r2SCAN+rVV10 gives TmAgGeTe3 (P3m1, no. 156) (remark: 4f levels left out) a theoretical band gap E_g of 0.77 eV.
r2SCAN meta-GGA gives the Sc2SnTe4 (101) surface (Pnma, no. 62) (remark: may be polar) a surface energy γ of 0.39 J m⁻².